r²SCAN run on Co1 Ir1 Nb2 Pb2 in #115 finished: Debye temperature (elastic) = 277.8 K
LDA run on Ge1 Mn2 in #139, iron dopant on a manganese site (FeMn) (12-fold site), 25% Fe substitution finished: density of states N(E) averaged over approximately EF ± 0.4 eV = 0.895 states/eV per atom, spin polarization near the Fermi level = 1.35 %, total magnetization of the cell = 8.548 μ_B, largest single-site spin moment (m_max) = 2.366 μ_B